Computed values

r²SCAN+D3(BJ) gives a neutral Ba vacancy (VBa) (13-fold site) in Ba$_{2}$SrMg (P4mm, no. 99) (32-atom simulation cell) a DOS near E$_{F}$ (about ±0.4 eV) of 1.313 states/eV per atom.